Cs₃RhF₆ (space group R3̄, no. 148) by PBEsol => lattice constant a 6.792 angstrom, unit-cell parameter c 15.62 angstrom
K₂YScTe₄ (space group P2/m, no. 10), P replacing Te (PTe) (next to 3 K, 1 Sc and 2 Y), 1 in 16 by r2SCAN => lattice constant a 7.549 angstrom, length of lattice vector b 4.353 angstrom, unit-cell parameter c 8.559 angstrom, avg. dopant–NN distance (6 neighbors) 3.078 angstrom, lattice volume change on a per-atom basis -1.789 %
MgScGa (space group P31m, no. 157), Sn replacing Ga (SnGa) (next to 6 Mg and 3 Sc), 1 in 9 by r2SCAN => lattice constant a 7.023 angstrom, unit-cell parameter c 4.265 angstrom, avg. dopant–NN distance (9 neighbors) 2.907 angstrom, lattice volume change on a per-atom basis 1.792 %
Mg₂In₅Bi (space group Pbam, no. 55) by r2SCAN => lattice constant a 6.973 angstrom, length of lattice vector b 13.04 angstrom, unit-cell parameter c 4.475 angstrom
AlNbO₄ (space group P2₁2₁2, no. 18) by HSE06 => lattice constant a 4.492 angstrom, length of lattice vector b 4.928 angstrom, unit-cell parameter c 5.469 angstrom, volumetric mass density 5.044 g/cm³, avg. NN distance r_NN 1.912 angstrom, separation of the closest pair of atoms 1.872 angstrom
Rb5CuSb2 (space group R-3m), K substituting for Rb (next to 8 Rb and 6 Sb), 1 in 20 by PBEsol => lattice constant a 6.121 angstrom, unit-cell parameter c 28.52 angstrom, avg. dopant–NN distance (14 neighbors) 3.987 angstrom, lattice volume change on a per-atom basis -0.300 %
TiRu2Ge, (110) film, about 8 Å thick by PBEsol => lattice constant a 4.252 angstrom, length of lattice vector b 6.013 angstrom, avg. NN distance r_NN 2.538 angstrom, thickness between the outermost atoms 6.587 angstrom
Fe₃Sn (space group P6₃/mmc, no. 194), Ru replacing Sn (RuSn), 1 in 6 by PBEsol (remark: doubtful) => lattice constant a 5.289 angstrom, unit-cell parameter c 4.215 angstrom, avg. dopant–NN distance (12 neighbors) 2.595 angstrom, lattice volume change on a per-atom basis -3.305 %
Au₇Ag₃Sn₂ (space group P2/m, no. 10), Bi replacing Sn (BiSn), 1 in 4 by r2SCAN => lattice constant a 3.985 angstrom, length of lattice vector b 4.105 angstrom, unit-cell parameter c 14.90 angstrom, avg. dopant–NN distance (8 neighbors) 2.963 angstrom, lattice volume change on a per-atom basis 1.437 %
Ta₂Si (space group Pnma, no. 62), Ru replacing Ta (RuTa) (10-fold site), 1 in 16 by r2SCAN => lattice constant a 6.747 angstrom, length of lattice vector b 3.470 angstrom, unit-cell parameter c 8.217 angstrom, avg. dopant–NN distance (10 neighbors) 2.769 angstrom, lattice volume change on a per-atom basis -1.219 %
ordered AgTe₀.₅S₁.₅ (space group Cc, no. 9), Se replacing S (SeS) (site 3 of 3), 4.17% Se by HSE06 => lattice constant a 6.873 angstrom, length of lattice vector b 11.68 angstrom, unit-cell parameter c 8.028 angstrom, avg. dopant–NN distance (4 neighbors) 2.664 angstrom, lattice volume change on a per-atom basis 0.576 %
Ca₂CdI₆ (space group C2/m, no. 12) by HSE06+D3 => lattice constant a 16.27 angstrom, length of lattice vector b 4.424 angstrom, unit-cell parameter c 10.51 angstrom, volumetric mass density 4.334 g/cm³, avg. NN distance r_NN 3.071 angstrom, β (conventional cell) 104.8 °
La₂Se₂HF (space group P6̄m2, no. 187) by r2SCAN => lattice constant a 4.182 angstrom, unit-cell parameter c 8.149 angstrom
Bi₃AsS₆ (space group Cmc2₁, no. 36), Te replacing S (TeS) (next to 1 As and 3 Bi), 1 in 24 by HSE06 => lattice constant a 10.89 angstrom, length of lattice vector b 14.06 angstrom, unit-cell parameter c 7.145 angstrom, avg. dopant–NN distance (4 neighbors) 3.101 angstrom, lattice volume change on a per-atom basis 3.480 %
IrZnGa (space group P6̄2m, no. 189) by r2SCAN => lattice constant a 7.106 angstrom, unit-cell parameter c 2.996 angstrom, volumetric mass density 12.45 g/cm³, avg. NN distance r_NN 2.583 angstrom, separation of the closest pair of atoms 2.538 angstrom
La₈PtAu₂, thin film exposing the (110) face, about 10 Å thick (on the ordered crystal's own axes) by PBEsol => lattice constant a 6.888 angstrom, length of lattice vector b 9.783 angstrom, avg. NN distance r_NN 2.950 angstrom, thickness between the outermost atoms 9.411 angstrom